r2SCAN meta-GGA run on zinc-blende GeSi, substitutional Pd impurity at the Si site finished: distance from the Pd atom to its nearest neighbour, Ge (charge 0) = 2.37 Å, displacement of the Pd atom from the lattice site (charge 0) = 0.23 Å